Computed values

1. CH3OH* → CH2OH* + H* on Cp-precovered Mo(110) (2.3 Cp/nm²), cell cross-section 1.75 nm^2: r2SCAN+rVV10//rev-vdW-DF2 (remark: the same calculation in rev-vdW-DF2 missed its lab check on clean surfaces' barriers; the clean surface's cell may differ in width) TS energy shift, covered minus clean surface, gas-referenced 0.17 eV
2. reaction Ru(cymene)(tmm)* → Ru(cyclo[C(CH(CH3)2)CHCHC(CH2)CHCH])(tmm)* + H* on Ru(0001) precovered with 10.1 H per nm², 1.59 nm² cell, cymene: p-cymene, tmm: trimethylenemethane: RPBE//rev-vdW-DF2 (remark: the search may have missed a lower arrangement of the layer) TS energy shift, covered minus clean surface, gas-referenced 0.34 eV